Calculated properties

We ran r2SCAN+rVV10 and r2SCAN on SrCaTe2 (R-3m) and found that its most intense Raman peak is 113 cm^-1, its percentage of the total Raman spectral area in the strongest line is 76, its Raman efficiency (strongest line) is 15 ×10⁻⁹ per cm per sr, its summed Raman efficiency ΣS_i (all peaks) is 19 ×10⁻⁹ per cm per sr and its mean optical dielectric constant is 5.65. We ran r2SCAN+rVV10 and r2SCAN on ordered Mg<sub>0.5</sub>Cd<sub>0.5</sub>SnP<sub>2</sub> (I-4, tetragonal) and found that its most intense Raman peak is 299 cm^-1, its percentage of the total Raman spectral area in the strongest line is 46, its Raman efficiency (strongest line) is 3100 ×10⁻⁹ per cm per sr, its summed Raman efficiency ΣS_i (all peaks) is 6800 ×10⁻⁹ per cm per sr and its mean optical dielectric constant is 9.16. We ran DFT (r2SCAN) on Co3 Fe1 (Fm-3m, cubic) and found that its most intense Raman peak is 241 cm^-1. When Zn2WMoN4 (P-6m2) is calculated with DFT (r2SCAN), the most intense Raman peak is 501 cm^-1, the percentage of the total Raman spectral area in the strongest line is 52, the Raman efficiency (strongest line) is 2400 ×10⁻⁹ per cm per sr, the summed Raman efficiency ΣS_i (all peaks) is 4700 ×10⁻⁹ per cm per sr and the mean optical dielectric constant is 12.74. When Ag2 Be1 S4 Sn1 (I-4, tetragonal) is calculated with DFT (r2SCAN), the most intense Raman peak is 341 cm^-1, the percentage of the total Raman spectral area in the strongest line is 43, the Raman efficiency (strongest line) is 7400 ×10⁻⁹ per cm per sr, the summed Raman efficiency ΣS_i (all peaks) is 17000 ×10⁻⁹ per cm per sr and the mean optical dielectric constant is 6.66. When ordered CoGa<sub>0.5</sub>Al<sub>0.5</sub> (Fm-3m, cubic) is calculated with DFT (r2SCAN), the most intense Raman peak is 242 cm^-1. When Bi1 Rh1 Se1 (P2<sub>1</sub>3, cubic) is calculated with DFT (r2SCAN), the most intense Raman peak is 189 cm^-1, the percentage of the total Raman spectral area in the strongest line is 48, the Raman efficiency (strongest line) is 84000 ×10⁻⁹ per cm per sr, the summed Raman efficiency ΣS_i (all peaks) is 170000 ×10⁻⁹ per cm per sr and the mean optical dielectric constant is 27.06. When beta-lutetium disilicate is calculated with DFT (r2SCAN), the most intense Raman peak is 412 cm^-1, the percentage of the total Raman spectral area in the strongest line is 17, the Raman efficiency (strongest line) is 15 ×10⁻⁹ per cm per sr, the summed Raman efficiency ΣS_i (all peaks) is 90 ×10⁻⁹ per cm per sr and the mean optical dielectric constant is 3.10. When Cs1 O19 P5 Ti3 (Cm, monoclinic) is calculated with DFT (r2SCAN), the most intense Raman peak is 1044 cm^-1, the percentage of the total Raman spectral area in the strongest line is 15, the Raman efficiency (strongest line) is 130 ×10⁻⁹ per cm per sr, the summed Raman efficiency ΣS_i (all peaks) is 870 ×10⁻⁹ per cm per sr and the mean optical dielectric constant is 3.20. When Zn2GeTe4 (I-42m) is calculated with r2SCAN+rVV10 and r2SCAN, the most intense Raman peak is 142 cm^-1, the percentage of the total Raman spectral area in the strongest line is 37, the Raman efficiency (strongest line) is 19000 ×10⁻⁹ per cm per sr, the summed Raman efficiency ΣS_i (all peaks) is 50000 ×10⁻⁹ per cm per sr and the mean optical dielectric constant is 9.55. When CuAu-ordered copper aluminum selenide is calculated with r2SCAN+rVV10 and r2SCAN, the most intense Raman peak is 205 cm^-1, the percentage of the total Raman spectral area in the strongest line is 88, the Raman efficiency (strongest line) is 2800 ×10⁻⁹ per cm per sr, the summed Raman efficiency ΣS_i (all peaks) is 3200 ×10⁻⁹ per cm per sr and the mean optical dielectric constant is 6.11. When CuAlSe2 (chalcopyrite, I-42d) is measured, the electronic permittivity is 6.3 (from refractive index squared). When Cs2Al2As2O7 (Imm2) is calculated with DFT (r2SCAN), the most intense Raman peak is 503 cm^-1, the percentage of the total Raman spectral area in the strongest line is 30, the Raman efficiency (strongest line) is 39 ×10⁻⁹ per cm per sr, the summed Raman efficiency ΣS_i (all peaks) is 130 ×10⁻⁹ per cm per sr and the mean optical dielectric constant is 2.79.